First-principles data

w-ZnO containing uncompensated V_O at 2.08% of the O sites, variable-cell relaxation to zero stress, Zn₄₈O₄₇ supercell, single-domain state
functional: r²SCAN
remark: not checked against measurements; may be wrong, to judge by measurements
piezoelectric coefficient d33: 11.0 pm/V
piezoelectric coefficient d31: -5.5 pm/V
piezoelectric coefficient d15: -12.0 pm/V
effective piezoelectric coefficient d33,f of a clamped film along c: 5.59 pm/V

wurtzite AlN with B on 8.33% of the cation sites and Lu on 8.33% of the cation sites, stress-free, one quasi-random Al40B4Lu4N48 cell, single domain
functional: r²SCAN
remark: the same calculation in r2SCAN+rVV10 missed its lab check
piezoelectric coefficient d33: 6.3 pm/V
piezoelectric coefficient d31: -2.5 pm/V
piezoelectric coefficient d15: -2.2 pm/V
effective piezoelectric coefficient d33,f of a clamped film along c: 4.54 pm/V

wurtzite Al0.75Sc0.25N with Mg on 8.33% of the cation sites and Si on 8.33% of the cation sites, stress-free, one quasi-random Al28Sc12Si4Mg4N48 cell, single domain
functional: HSE06
remark: the same calculation in r2SCAN+rVV10 missed its lab check
piezoelectric coefficient d33: 15.6 pm/V
piezoelectric coefficient d31: -5.7 pm/V
piezoelectric coefficient d15: -2.7 pm/V
effective piezoelectric coefficient d33,f of a clamped film along c: 9.59 pm/V

wurtzite Al0.75Sc0.25N with Ca on 8.33% of the cation sites and Ti on 8.33% of the cation sites, stress-free, one quasi-random Al28Sc12Ti4Ca4N48 cell, single domain
functional: LDA
remark: the same calculation in r2SCAN+rVV10 missed its lab check
piezoelectric coefficient d33: 32.8 pm/V
piezoelectric coefficient d31: -11.9 pm/V
piezoelectric coefficient d15: -2.9 pm/V
effective piezoelectric coefficient d33,f of a clamped film along c: 15.01 pm/V

wurtzite Al₀.₇₅Sc₀.₂₅N co-doped with Zn (8.33% of cation sites) and Si (8.33% of cation sites), no applied stress, one SQS realization with cell contents Al₂₈Sc₁₂Si₄Zn₄N₄₈, uniformly poled (one domain)
functional: LDA
remark: the same calculation in r2SCAN+rVV10 missed its lab check
piezoelectric coefficient d33: 16.9 pm/V
piezoelectric coefficient d31: -6.4 pm/V
piezoelectric coefficient d15: -3.4 pm/V
effective piezoelectric coefficient d33,f of a clamped film along c: 9.83 pm/V

Pca2₁ ZrO₂ with 6.25% Sb on cation sites, compensated by vacancies on 1.56% of O sites, σ = 0, Zr₃₀Sb₂O₆₃ SQS (one configuration), monodomain, direction 1 = longest axis, direction 3 = +P defined from the fluorite structure
functional: LDA
remark: not checked against measurements
piezoelectric coefficient d33: -3.1 pm/V
piezoelectric coefficient d31: -0.9 pm/V
piezoelectric coefficient d32: -3.1 pm/V
piezoelectric coefficient d15: -2.4 pm/V
piezoelectric coefficient d24: 8.9 pm/V
effective piezoelectric coefficient d33,f of a clamped film along c: -4.49 pm/V

wurtzite GaN co-doped with Zn (4.17% of cation sites) and Ge (4.17% of cation sites), no applied stress, one SQS realization with cell contents Ga₄₄Zn₂Ge₂N₄₈, uniformly poled (one domain)
functional: PBEsol
remark: the same calculation in r2SCAN+rVV10 missed its lab check
piezoelectric coefficient d33: 2.7 pm/V
piezoelectric coefficient d31: -1.4 pm/V
piezoelectric coefficient d15: -3.2 pm/V
effective piezoelectric coefficient d33,f of a clamped film along c: 1.96 pm/V

polar orthorhombic (Pca21) HfO2 with Sm on 12.5% of the cation sites and compensating vacancies on 3.12% of the O sites, stress-free, one quasi-random Hf28Sm4O62 cell, single domain, axis 1 the long one and 3 along the polarization as counted from fluorite
functional: r²SCAN
remark: not checked against measurements
piezoelectric coefficient d33: -1.1 pm/V
piezoelectric coefficient d31: -1.0 pm/V
piezoelectric coefficient d32: -2.3 pm/V
piezoelectric coefficient d15: 0.6 pm/V
piezoelectric coefficient d24: 7.9 pm/V
effective piezoelectric coefficient d33,f of a clamped film along c: -2.20 pm/V

Ga/F co-substituted polar orthorhombic ZrO₂, Ga at 12.5% of the cation sublattice and F at 6.25% of the anion sublattice, σ = 0, Zr₂₈Ga₄O₆₀F₄ SQS (one configuration), monodomain, direction 1 = longest axis, direction 3 = +P defined from the fluorite structure
functional: r2SCAN+rVV10
remark: not checked against measurements; uncertain, as one strain is very soft; functionals disagree widely
piezoelectric coefficient d33: -1.3 pm/V

wurtzite AlN co-doped with Be (8.33% of cation sites) and Hf (8.33% of cation sites), no applied stress, one SQS realization with cell contents Al₄₀Be₄Hf₄N₄₈, uniformly poled (one domain)
functional: HSE06
remark: the same calculation in r2SCAN+rVV10 missed its lab check
piezoelectric coefficient d33: 8.1 pm/V
piezoelectric coefficient d31: -3.3 pm/V
piezoelectric coefficient d15: -2.4 pm/V
effective piezoelectric coefficient d33,f of a clamped film along c: 5.45 pm/V

wurtzite ZnO with Ca on 8.33% of the cation sites, stress-free, one quasi-random Zn44Ca4O48 cell, single domain
functional: r²SCAN
remark: the same calculation in r2SCAN+rVV10 missed its lab check
piezoelectric coefficient d33: 17.0 pm/V
piezoelectric coefficient d31: -7.8 pm/V
piezoelectric coefficient d15: -12.6 pm/V
effective piezoelectric coefficient d33,f of a clamped film along c: 7.74 pm/V

wurtzite GaN co-doped with Zn (25% of cation sites) and Hf (25% of cation sites), no applied stress, one SQS realization with cell contents Ga₂₄Zn₁₂Hf₁₂N₄₈, uniformly poled (one domain)
functional: PBEsol
remark: the same calculation in r2SCAN+rVV10 missed its lab check
piezoelectric coefficient d33: 23.7 pm/V
piezoelectric coefficient d31: -8.5 pm/V
piezoelectric coefficient d15: -3.9 pm/V
effective piezoelectric coefficient d33,f of a clamped film along c: 13.25 pm/V

Pca2₁ ZrO₂ with 6.25% Ge on the cation sites, σ = 0, Zr₃₀Ge₂O₆₄ SQS (one configuration), monodomain, direction 1 = longest axis, direction 3 = +P defined from the fluorite structure
functional: HSE06
remark: not checked against measurements
piezoelectric coefficient d33: -2.1 pm/V
piezoelectric coefficient d31: -8.5 pm/V
piezoelectric coefficient d32: -1.9 pm/V
piezoelectric coefficient d15: -10.8 pm/V
piezoelectric coefficient d24: 11.8 pm/V
effective piezoelectric coefficient d33,f of a clamped film along c: -4.40 pm/V

wurtzite ZnO with Li on 25% of the cation sites and In on 25% of the cation sites, stress-free, one quasi-random Zn24Li12In12O48 cell, single domain
functional: r²SCAN
remark: the same calculation in r2SCAN+rVV10 missed its lab check
piezoelectric coefficient d33: 44.3 pm/V
piezoelectric coefficient d31: -17.7 pm/V
piezoelectric coefficient d15: -14.0 pm/V
effective piezoelectric coefficient d33,f of a clamped film along c: 17.89 pm/V

charge-compensated wurtzite AlN with 4.17% of the cation sites and 4.17% of the N sites vacant, variable-cell relaxation to zero stress, Al₄₆N₄₆ supercell, single-domain state
functional: LDA
piezoelectric coefficient d33: 7.5 pm/V
piezoelectric coefficient d31: -2.8 pm/V
piezoelectric coefficient d15: -2.9 pm/V
effective piezoelectric coefficient d33,f of a clamped film along c: 5.56 pm/V

w-Zn₀.₆₇Mg₀.₃₃O:Ca with Ca at 4.17% of cation sites, no applied stress, one SQS realization with cell contents Zn₃₀Mg₁₆Ca₂O₄₈, uniformly poled (one domain)
functional: LDA
remark: the same calculation in r2SCAN+rVV10 missed its lab check
piezoelectric coefficient d33: 18.5 pm/V
piezoelectric coefficient d31: -8.3 pm/V
piezoelectric coefficient d15: -11.7 pm/V
effective piezoelectric coefficient d33,f of a clamped film along c: 8.37 pm/V

polar orthorhombic (Pca21) Hf0.5Zr0.5O2 with S on 6.25% of the anion sites, σ = 0, Hf₁₆Zr₁₆O₆₀S₄ SQS (one configuration), monodomain, direction 1 = longest axis, direction 3 = +P defined from the fluorite structure
functional: PBEsol
remark: not checked against measurements
piezoelectric coefficient d33: -4.5 pm/V
piezoelectric coefficient d31: -0.4 pm/V
piezoelectric coefficient d32: -2.4 pm/V
piezoelectric coefficient d15: -0.8 pm/V
piezoelectric coefficient d24: 15.6 pm/V
effective piezoelectric coefficient d33,f of a clamped film along c: -5.60 pm/V

wurtzite GaN with Sc on 50% of the cation sites, stress-free, one quasi-random Ga24Sc24N48 cell, single domain
functional: LDA
remark: the same calculation in r2SCAN+rVV10 missed its lab check
piezoelectric coefficient d33: 67.7 pm/V
piezoelectric coefficient d31: -23.0 pm/V
piezoelectric coefficient d15: -2.5 pm/V
effective piezoelectric coefficient d33,f of a clamped film along c: 22.26 pm/V

polar orthorhombic (Pca21) Hf0.75Zr0.25O2, stress-free, one quasi-random Hf24Zr8O64 cell, single domain, axis 1 the long one and 3 along the polarization as counted from fluorite
functional: r2SCAN+rVV10
remark: not checked against measurements
piezoelectric coefficient d33: -2.2 pm/V
piezoelectric coefficient d31: -2.4 pm/V
piezoelectric coefficient d32: -2.1 pm/V
piezoelectric coefficient d15: -2.4 pm/V
piezoelectric coefficient d24: 6.9 pm/V
effective piezoelectric coefficient d33,f of a clamped film along c: -3.64 pm/V

polar orthorhombic (Pca21) HfO2 with La on 6.25% of the cation sites, Gd on 6.25% of the cation sites and compensating vacancies on 3.12% of the O sites, stress-free, one quasi-random Hf28La2Gd2O62 cell, single domain, axis 1 the long one and 3 along the polarization as counted from fluorite
functional: PBEsol
remark: not checked against measurements
piezoelectric coefficient d33: -1.4 pm/V
piezoelectric coefficient d31: 1.9 pm/V
piezoelectric coefficient d32: -2.7 pm/V
piezoelectric coefficient d15: 1.7 pm/V
piezoelectric coefficient d24: 14.7 pm/V
effective piezoelectric coefficient d33,f of a clamped film along c: -1.75 pm/V

wurtzite ZnO with Ti on 2.08% of the cation sites and compensating vacancies on 2.08% of the cation sites, stress-free, one quasi-random Zn46TiO48 cell, single domain
functional: PBEsol
remark: the same calculation in r2SCAN+rVV10 missed its lab check
piezoelectric coefficient d33: 12.3 pm/V
piezoelectric coefficient d31: -6.2 pm/V
piezoelectric coefficient d15: -13.9 pm/V
effective piezoelectric coefficient d33,f of a clamped film along c: 6.01 pm/V

wurtzite Al₀.₆₇Sc₀.₃₃N co-doped with Mg (2.08% of cation sites) and Hf (2.08% of cation sites), no applied stress, one SQS realization with cell contents Al₃₀Sc₁₆HfMgN₄₈, uniformly poled (one domain)
functional: LDA
remark: the same calculation in r2SCAN+rVV10 missed its lab check
piezoelectric coefficient d33: 39.6 pm/V
piezoelectric coefficient d31: -13.9 pm/V
piezoelectric coefficient d15: -2.4 pm/V
effective piezoelectric coefficient d33,f of a clamped film along c: 17.11 pm/V

wurtzite AlN co-doped with Ca (12.5% of cation sites) and Sn (12.5% of cation sites), no applied stress, one SQS realization with cell contents Al₃₆Ca₆Sn₆N₄₈, uniformly poled (one domain)
functional: HSE06
remark: the same calculation in r2SCAN+rVV10 missed its lab check
piezoelectric coefficient d33: 7.6 pm/V
piezoelectric coefficient d31: -3.2 pm/V
piezoelectric coefficient d15: -3.8 pm/V
effective piezoelectric coefficient d33,f of a clamped film along c: 5.20 pm/V

Ge-doped polar orthorhombic (Pca2_1) Hf₀.₅Zr₀.₅O₂ with Ge on 3.12% of the cation sites and uncompensated vacancies on 1.56% of the O sites, σ = 0, Zr₁₆Hf₁₅GeO₆₃ SQS (one configuration), monodomain, direction 1 = longest axis, direction 3 = +P defined from the fluorite structure
functional: LDA
remark: not checked against measurements
piezoelectric coefficient d33: -3.2 pm/V
piezoelectric coefficient d31: -1.0 pm/V
piezoelectric coefficient d32: -2.6 pm/V
piezoelectric coefficient d15: -3.6 pm/V
piezoelectric coefficient d24: 8.4 pm/V
effective piezoelectric coefficient d33,f of a clamped film along c: -4.44 pm/V

Ge-doped polar orthorhombic (Pca2_1) ZrO₂ with Ge on 6.25% of the cation sites and uncompensated vacancies on 1.56% of the O sites, σ = 0, Zr₃₀Ge₂O₆₃ SQS (one configuration), monodomain, direction 1 = longest axis, direction 3 = +P defined from the fluorite structure
functional: r2SCAN+rVV10
remark: not checked against measurements
piezoelectric coefficient d33: -3.2 pm/V
piezoelectric coefficient d31: -3.1 pm/V
piezoelectric coefficient d32: -3.3 pm/V
piezoelectric coefficient d15: -7.4 pm/V
piezoelectric coefficient d24: 10.9 pm/V
effective piezoelectric coefficient d33,f of a clamped film along c: -5.17 pm/V

La,Gd-codoped polar orthorhombic (Pca2_1) HfO₂ with La on 3.12% and Gd on 3.12% of the cation sites and compensating vacancies on 1.56% of the O sites, σ = 0, Hf₃₀LaGdO₆₃ SQS (one configuration), monodomain, direction 1 = longest axis, direction 3 = +P defined from the fluorite structure
functional: r²SCAN
remark: not checked against measurements
piezoelectric coefficient d33: -2.0 pm/V
piezoelectric coefficient d31: -3.2 pm/V
piezoelectric coefficient d32: -2.4 pm/V
piezoelectric coefficient d15: -3.4 pm/V
piezoelectric coefficient d24: 6.3 pm/V
effective piezoelectric coefficient d33,f of a clamped film along c: -3.66 pm/V

HfO₂:(Al,Ta) in the polar Pca2₁ phase, on 6.25% and 6.25% of cation sites respectively, σ = 0, Hf₂₈Al₂Ta₂O₆₄ SQS (one configuration), monodomain, direction 1 = longest axis, direction 3 = +P defined from the fluorite structure
functional: r2SCAN+rVV10
remark: not checked against measurements
piezoelectric coefficient d33: -2.0 pm/V
piezoelectric coefficient d31: -5.6 pm/V
piezoelectric coefficient d32: -1.7 pm/V
piezoelectric coefficient d15: -4.8 pm/V
piezoelectric coefficient d24: 7.3 pm/V
effective piezoelectric coefficient d33,f of a clamped film along c: -3.88 pm/V

polar orthorhombic (Pca21) Hf0.5Zr0.5O2 with Lu on 12.5% of the cation sites and compensating vacancies on 3.12% of the O sites, stress-free, one quasi-random Hf14Zr14Lu4O62 cell, single domain, axis 1 the long one and 3 along the polarization as counted from fluorite
functional: r²SCAN
remark: not checked against measurements; functionals disagree widely
piezoelectric coefficient d33: -0.4 pm/V
effective piezoelectric coefficient d33,f of a clamped film along c: -1.07 pm/V

w-GaN:Sc with Sc at 20.8% of cation sites, no applied stress, one SQS realization with cell contents Ga₃₈Sc₁₀N₄₈, uniformly poled (one domain)
functional: PBEsol
remark: the same calculation in r2SCAN+rVV10 missed its lab check
piezoelectric coefficient d33: 7.0 pm/V
piezoelectric coefficient d31: -3.0 pm/V
piezoelectric coefficient d15: -3.7 pm/V
effective piezoelectric coefficient d33,f of a clamped film along c: 4.60 pm/V

wurtzite Al₀.₆₇Sc₀.₃₃N with Ca on 2.08% of the cation sites and O on 2.08% of the anion sites, no applied stress, one SQS realization with cell contents Al₃₁Sc₁₆CaN₄₇O, uniformly poled (one domain)
functional: r²SCAN
remark: the same calculation in r2SCAN+rVV10 missed its lab check
piezoelectric coefficient d33: 24.4 pm/V
piezoelectric coefficient d31: -8.7 pm/V
piezoelectric coefficient d15: -2.4 pm/V
effective piezoelectric coefficient d33,f of a clamped film along c: 12.95 pm/V

wurtzite AlN co-doped with Mg (8.33% of cation sites) and Ge (8.33% of cation sites), no applied stress, one SQS realization with cell contents Al₄₀Mg₄Ge₄N₄₈, uniformly poled (one domain)
functional: r²SCAN
remark: the same calculation in r2SCAN+rVV10 missed its lab check
piezoelectric coefficient d33: 5.1 pm/V
piezoelectric coefficient d31: -2.1 pm/V
piezoelectric coefficient d15: -2.7 pm/V
effective piezoelectric coefficient d33,f of a clamped film along c: 3.93 pm/V

wurtzite AlN co-doped with Zn (8.33% of cation sites) and Hf (8.33% of cation sites), no applied stress, one SQS realization with cell contents Al₄₀Zn₄Hf₄N₄₈, uniformly poled (one domain)
functional: PBEsol
remark: the same calculation in r2SCAN+rVV10 missed its lab check
piezoelectric coefficient d33: 9.1 pm/V
piezoelectric coefficient d31: -3.7 pm/V
piezoelectric coefficient d15: -3.4 pm/V
effective piezoelectric coefficient d33,f of a clamped film along c: 6.24 pm/V